wurtzite GaN [P63mc], O on N's site next to interstitial H, charge 0, Cs symmetry, local vibrational mode: the 2nd highest of 4 by RPBE at r2SCAN's lattice -> vibrational frequency in the harmonic approximation 1250 cm^-1
ligand redistribution CuCl(g) + SiH2Cl2(g) → CuH(g) + SiHCl3(g) by transition-state theory with Eckart tunneling on PBE0-D3(BJ)//ωB97X-D3(BJ) (remark: not checked against measurements) -> base-10 logarithm of the limiting high-pressure rate constant k_∞ in cm³ molecule⁻¹ s⁻¹ at 100 °C -15.7, base-10 logarithm of the limiting high-pressure rate constant k_∞ in cm³ molecule⁻¹ s⁻¹ at 200 °C -15.2, base-10 logarithm of the limiting high-pressure rate constant k_∞ in cm³ molecule⁻¹ s⁻¹ at 300 °C -14.8, base-10 logarithm of the limiting high-pressure rate constant k_∞ in cm³ molecule⁻¹ s⁻¹ at 400 °C -14.5
activated complex in the gas-phase reaction between CH3CH2OH and SiF(OSiH3)3 yielding HF and Si(OSiH3)3(OCH2CH3), singlet path; second reactant: a molecular model of a fluoride; surface modeled: silica by ωB97X-D3(BJ) -> r_H–O (breaking bond) 1.06 Å, H–O Mayer BO (bond being broken) 0.66, r_Si–F (breaking bond) 2.10 Å, Si–F Mayer BO (bond being broken) 0.44, length of the forming H–F bond 1.35 Å, H–F Mayer bond order (forming bond) 0.27
the gas-phase ion-pair formation e⁻ + Y(vinyl)Cl2 → YCl2⁺ + C2H3⁻ + e⁻ by PBE0-D3(BJ)//ωB97X-D3(BJ) (remark: not checked against measurements) -> thermochemical reaction threshold ΔE(0 K) 9.45 eV
gas-phase dissociative ionization e⁻ + PhNMe2 → C7H8N⁺ (SMILES C[N]c1ccccc1) + CH3 + 2 e⁻, parent molecule: N,N-dimethylaniline by B2GP-PLYP-D3(BJ)//ωB97X-D3(BJ) (remark: this method's mean absolute error is over its lab check's limit) -> thermochemical reaction threshold ΔE(0 K) 10.47 eV
Ni(CH2CHCH2)2 on the mixed aluminum/nickel-terminated NiAl (110) surface by r2SCAN+rVV10//rev-vdW-DF2 (remark: the same calculation in rev-vdW-DF2 missed its lab check on binding energies) -> G_ads (harmonic), 10 Pa, 200 °C 0.24 eV, G_ads (harmonic), 10 Pa, 300 °C 0.52 eV, G_ads (harmonic), 10 Pa, 400 °C 0.79 eV
ZnO, Co(Zn) defect by r2SCAN with HSE06 band edges (remark: this method missed its lab check on levels) -> E_ZPL (hole capture, initial charge 0) 1.44 eV, Franck-Condon shift d_FC for capture of a hole by a center of charge 0 0.59 eV, ⟨ħω⟩ (h⁺ capture, initial q = 0) 53 meV, lower bound on the Huang–Rhys factor S for hole capture in charge state 0 11.1, classical barrier for nonradiative hole capture in charge state 0 0.30 eV, full width at half maximum of the emission band at room temperature for hole capture at charge 0 0.47 eV
gas-phase electron-impact dissociative ionization e + SiFBr2I → SiFBr2⁺ + I + 2e by r2SCAN-D4//ωB97X-D3(BJ) (remark: not checked against measurements) -> thermochemical reaction threshold ΔE(0 K) 11.02 eV
CaCdSn [P-62m], after r2SCAN structural relaxation by hybrid DFT (HSE06) (remark: its Fermi surface is small, so slight doping could change this greatly) -> (ρ₀λ)_a, constant mean free path 165 ×10⁻¹⁶ Ω m², product of bulk resistivity and electron mean free path for current along c, with constant mean free path 234 ×10⁻¹⁶ Ω m², constant-mean-free-path ρλ (harmonic mean over the three principal axes) 183 ×10⁻¹⁶ Ω m²
(3NH2 + NH3)/AlN(0001) with one adsorbate on each top-layer Al, Zr atom (bonded to 4 Cl, and to 3 N of the surface) of intact adsorbed ZrCl4, at a coverage of 1.00/nm² by r2SCAN ΔSCF on r2SCAN+rVV10 geometries (remark: its lab check passed, but had no case like this; the slab has an unscreened polarization field; the slab's own field lowers the top's lines by roughly 0.55 eV against the substrate's; its calibration, in a metal, may not carry over; less sure for a transition metal in a compound) -> binding energy E_b of the zirconium 3d5/2 level with respect to the vacuum level of the surface without adsorbates (calibrated to one measured line) 185.45 eV
tetragonal (P4mm) PbTiO3(001) sandwiched between short-circuited Pt(001) electrodes, 17 cation planes thick, ending in PbO, fcc Pt strained to fit the film, single domain, with Ba in place of all the outermost cations at its top interface, polarized toward the top interface, at the interface that the polarization points toward by r2SCAN+rVV10 (remark: not checked against measurements) -> height of the first electrode layer above the film's outermost cations 2.99 Å, electrode rumpling (first atomic layer) 0.03 Å, Q_Bader/A of the electrode's nearer half -2.90 e/nm², average Bader charge of the film's outermost O atoms -1.24 e, maximum height of the film's O atoms above its outermost cation plane -0.50 Å
gaseous PHCl, name: chlorohydridophosphorus by ωB97X-D3(BJ) -> d(P–H) 1.421 Å, d(P–Cl) 2.036 Å, Cl–P–H interatomic angle 95 deg